DFT results

Compound & Case & Functional & Remark & Result \\
\hline
amorphous In-Ga oxide (In:Ga = 2:1) & O atom (bonded to 3 In and 1 Ga at 1.97 to 2.41 Å), defect-free, quenched sample 8 & r2SCAN with semicore states & such values missed their lab check; a learned potential made the glass & C_Q (e²qQ/h) of ¹⁷O -2.96 MHz \\
Ga$_2$O$_3$ in the amorphous phase & O atom (bonded to 4 Ga; 3.47 Å from the defect) at an O vacancy holding one H (charge +1; as H on metal; the missing O was bonded to 3 Ga; nearest metals Ga at 1.9 Å, Ga at 2.2 Å, Ga at 2.6 Å, Ga at 2.7 Å and Ga at 2.9 Å) & LAK on r2SCAN geometries & such values missed their lab check; a learned potential made the glass & C_Q (e²qQ/h) of ¹⁷O 2.30 MHz \\
amorphous indium-gallium oxide (3:1 In:Ga) & O atom (bonded to 2 In and 2 Ga; 3.63 Å from the defect) at interstitial H (charge +1; as a hydroxyl; nearest metals Ga at 2.5 Å, In at 2.5 Å, In at 2.6 Å, In at 2.6 Å and In at 3.1 Å) & HSE06 on r2SCAN geometries & such values missed their lab check; a learned potential made the glass & C_Q (e²qQ/h) of ¹⁷O 3.15 MHz \\
amorphous gallium-zinc oxide (2:1 Ga:Zn) & O atom (bonded to 2 Ga and 1 Zn; 3.45 Å from the defect) at interstitial H (charge -1; as a hydroxyl; nearest metals Ga at 2.5 Å, Zn at 2.5 Å, Zn at 2.5 Å, Zn at 2.6 Å and Ga at 2.7 Å) & DFT-r2SCAN & such values missed their lab check; a learned potential made the glass; metals trap two of the electrons; includes a lasting rearrangement of the glass & C_Q (e²qQ/h) of ¹⁷O 5.35 MHz; η (EFG) 0.57 \\